[r²SCAN+rVV10] hydroxylated (101) face of α-cristobalite SiO2 with 4.9 OH nm⁻² present as single silanols, band of the bend of OH bonded to Hf and Si (mixed with the Si-O stretch of OH bonded to Si; bend of OH bonded to Si; the higher in wavenumber of 2 such; 2 modes per cell) at the reacting site before the step Hf-O-H* + ZnEt2 → Hf-O-ZnEt* + C2H6 (earlier: HfCl4 binds at O-H and loses Cl as HCl, then H2O replaces the grafted group's Cl with OH, releasing HCl (three times)), computational cell 1.6 nm² in area (remark: such values missed their lab check in r2SCAN+rVV10): lower end of the band's harmonic frequency range = 996 cm^-1, harmonic vibrational frequency of the band's highest mode = 1015 cm^-1, vibrational wavenumber (harmonic, probing field normal to the surface) = 996 cm^-1, harmonic IR band position for light polarized parallel to the surface = 1005 cm^-1